Simulation summary

crystal & symmetry & case & method & remark & substitution energy [eV] \\
\hline
rock-salt InP & Fm-3m & Ni substituting for In, 1 in 16 & N12 & - & -0.16 \\
Cu$_2$GaPt$_5$ & Pbam & Ag dopant on a Cu site, 1 in 8 & SOGGA & doubtful: it includes the strain energy of another functional's geometry & 0.69 \\
Nb2O5 & P-1 & Al substituting for Nb, 1 in 8 & DFT-PBEsol & doubtful: it relaxed to a cell whose proportions differ from the given one's by over 8% & 4.02 \\
La$_2$RhSi$_3$ & P6/mmm & Ge dopant on a Si site, 1 in 12 & N12 & - & 0.24 \\
Rh2O3(II)-type Fe$_2$O$_3$ & - & C dopant on an O site (site 1 of 2), 1 in 24 & r2SCAN+rVV10 & doubtful: it includes the strain energy of another functional's geometry & 8.26 \\
Sc2InGaN4 & Pmmm & C substituting for N (next to 2 Ga and 4 Sc), 1 in 16 & rMS-RPBEl & doubtful: it includes the strain energy of another functional's geometry & 3.46 \\
AgCl & R3m & Se dopant on a Cl site (site 2 of 4), 1 in 16 & DFT (LDA) & doubtful: it includes the strain energy of another functional's geometry & 1.28 \\
ordered YSc$_{2.5}$Al$_{0.5}$N$_4$ & C2/m & C dopant on a N site (next to 4 Sc and 2 Y), 1 in 16 & MACE-MPA-0 (machine-learned potential) & - & 3.51 \\
Nb$_5$Si$_3$ & Fmmm & Hf dopant on a Nb site (4-fold site), 1 in 20 & DFT-r2SCAN & - & -0.04 \\
Ni$_6$PdPt$_2$ & P4$_2$/mnm & Zn dopant on a Pd site, 1 in 4 & DFT-r2SCAN & - & -0.65 \\
AlCuTi & I4mm & Au dopant on a Cu site, 1 in 9 & r2SCAN+rVV10 & - & -0.38 \\
AlCu$_4$Zr & F-43m & Si dopant on an Al site, 1 in 4 & DFT (LDA) & doubtful: it includes the strain energy of another functional's geometry & 0.98 \\
Pb$_7$S$_5$Se$_2$ & C2/m & Au dopant on a Pb site (site 4 of 4), 1 in 21 & vdW-DF-cx & doubtful: it includes the strain energy of another functional's geometry & 2.32 \\
GeMn$_2$ & P6$_3$/mmc & Zn dopant on a Ge site, 1 in 12 & r2SCAN+rVV10 & - & 0.42 \\
Al$_2$Sc$_3$Zn$_9$ & C2/m & Lu dopant on a Sc site (12-fold site), 1 in 6 & DFT-PBEsol & - & -0.09 \\
O$_4$Sc$_2$Y & Cmcm & N dopant on an O site (next to 2 Sc and 2 Y), 1 in 24 & DFT (LDA) & doubtful: it includes the strain energy of another functional's geometry & 2.39 \\
Se$_6$Sn$_2$Zr & P-3m1 & P dopant on a Se site (site 3 of 3), 1 in 24 & r2SCAN+D3(BJ) & - & 2.06 \\
GaAl5Sb6 & R3 & Hg substituting for Ga, 1 in 4 & r2SCAN+D3(BJ)-ATM & doubtful & 1.15 \\
Ga$_3$Ge$_2$O$_{14}$Sr$_3$Ta & P321 & Si dopant on a Ga site, 1 in 6 & DFT-PBEsol & - & -0.86 \\
Ni3Cu & Pmm2 & Co substituting for Ni (site 1 of 3), 1 in 24 & PET-OMat-S (machine-learned potential) & - & 0.14 \\
BGeNaO$_4$ & I-4 & Pb dopant on a Na site, 1 in 8 & DFT-HSE06 & doubtful: it includes the strain energy of another functional's geometry & 5.79 \\
InO$_4$V-V & - & Nb dopant on a vanadium site, 1 in 4 & DFT-r2SCAN & doubtful & -1.61 \\
pyrite-type O$_2$Sn & Pa-3 & W dopant on a Sn site, 1 in 8 & DFT-HSE06 & - & 0.48 \\
Sc6IrTe2 & P31m & Cl substituting for Te, 1 in 12 & PET-OMat-S (machine-learned potential) & - & 0.71 \\